Within ωB97M-V//ωB97X-D3(BJ), the gas-phase DEA pathway of LaI2(OH) with LaI2⁻ as the ionic fragment and OH as the neutral fragment (remark: not checked against measurements) is found to have a reaction threshold energy from thermochemistry at 0 K of 4.05 eV. Within PBE0-D3(BJ)//ωB97X-D3(BJ), the gas-phase dissociative ionization e⁻ + Pd(allyl)(NH2) → Pd(allyl) + NH2⁺ + 2 e⁻ (remark: not checked against measurements) is found to have a reaction threshold energy from thermochemistry at 0 K of 13.94 eV. the gas-phase dissociative ionization e⁻ + TaCl4(NSi2H6) → TaCl4 + NSi2H6⁺ (rearranged) + 2 e⁻ was studied in PBE0-D3(BJ)//ωB97X-D3(BJ) (remark: not checked against measurements), where its reaction threshold energy from thermochemistry at 0 K equals 9.70 eV. electron-impact dissociative attachment of AsCl2Br gas forming AsCl2 and Br⁻ was studied in PBE0-D3(BJ)//ωB97X-D3(BJ) (remark: not checked against measurements), where its reaction threshold energy from thermochemistry at 0 K equals -0.65 eV. Within PBE0-D3(BJ)//ωB97X-D3(BJ), the gas-phase ion-pair formation e⁻ + ZnEt(iBu) → Zn(iBu)⁺ + C2H5⁻ + e⁻ (remark: not checked against measurements) is found to have a reaction threshold energy from thermochemistry at 0 K of 9.81 eV. Within ωB97M-V//ωB97X-D3(BJ), the electron-induced dipolar dissociation of gaseous Mo(OH)2 into Mo(OH)⁺ and OH⁻ (remark: not checked against measurements) is found to have a reaction threshold energy from thermochemistry at 0 K of 9.96 eV. the reaction SiHI2(g) + e⁻ → SiHI⁺(g) + I(g) + 2e⁻ was studied in r2SCAN-D4//ωB97X-D3(BJ) (remark: not checked against measurements), where its reaction threshold energy from thermochemistry at 0 K equals 10.76 eV. Within CCSD(T)//ωB97X-D3(BJ), electron-impact dissociative attachment of SiHFClBr gas forming SiHFCl and Br⁻ (remark: not checked against measurements) is found to have a reaction threshold energy from thermochemistry at 0 K of 0.84 eV. the gas-phase dissociative electron attachment e⁻ + BMe(OH2) → B(OH2)⁻ (as loosely held pieces) + CH3 was studied in ωB97M-V//ωB97X-D3(BJ) (remark: not checked against measurements), where its reaction threshold energy from thermochemistry at 0 K equals -1.76 eV. Within CCSD(T)//ωB97X-D3(BJ), the gas-phase dissociative ionization e⁻ + Me2S → CH3SCH2 + H⁺ + 2 e⁻ (parent molecule: dimethyl sulfide) (remark: not checked against measurements) is found to have a reaction threshold energy from thermochemistry at 0 K of 17.57 eV. the gas-phase dissociative electron attachment e⁻ + NHSiMe3 → SiMe3⁻ + NH (parent molecule: trimethylsilylaminyl radical) was studied in CCSD(T)//ωB97X-D3(BJ) (remark: not checked against measurements), where its reaction threshold energy from thermochemistry at 0 K equals 2.98 eV. Within r2SCAN-D4//ωB97X-D3(BJ), the gas-phase dissociative electron attachment e⁻ + WO2Et2 → W(O)Et2 + O⁻ (remark: not checked against measurements; a ground state's spin is unsure) is found to have a reaction threshold energy from thermochemistry at 0 K of 6.42 eV. the gas-phase EI fragmentation pathway ZrOI2 + e⁻ → ZrI2 + O⁺ + 2e⁻ was studied in B2GP-PLYP-D3(BJ)//ωB97X-D3(BJ) (remark: not checked against measurements), where its reaction threshold energy from thermochemistry at 0 K equals 21.40 eV. the gas-phase reaction e + SnF(OH)3 → OH⁺ + SnF(OH)2 + 2e was studied in PBE0-D3(BJ)//ωB97X-D3(BJ) (remark: not checked against measurements), where its reaction threshold energy from thermochemistry at 0 K equals 16.49 eV. Within r2SCAN-D4//ωB97X-D3(BJ), electron-impact ion-pair formation from gas-phase InFI giving InF⁺ and I⁻ (remark: not checked against measurements) is found to have a reaction threshold energy from thermochemistry at 0 K of 7.82 eV. Within B2GP-PLYP-D3(BJ)//ωB97X-D3(BJ), dissociative electron capture by IrO(OH) in the gas phase giving IrO + OH⁻ (remark: not checked against measurements; a ground state's spin is unsure) is found to have a reaction threshold energy from thermochemistry at 0 K of 2.93 eV.